DFT results

Compound & Case & Functional & Remark & E$_{act}$ (adsorbed reactants → TS) [eV] & E(TS) − E(separated reactants) [eV] \\
\hline
SiO$_{2}$(0001) (α-quartz, 9.7 geminal SiOH/nm²) & etch step (*O)Si(OH)3 + H2O(g) + NH3(g) → *OH + NH3(g) + Si(OH)4(g) (H2O breaking the last Si-O back bond, with NH3 as the proton's relay; once the site has reacted with 1 H2O), cell area 1.44 nm² & RPBE//r2SCAN+rVV10 & r2SCAN+rVV10 missed its lab check on barriers & 1.04 & 0.43 \\